Simulation summary

DFT-PBE gives hexagonal LaRhIn in #189 a mean atomic volume of 23.6 A^3/atom.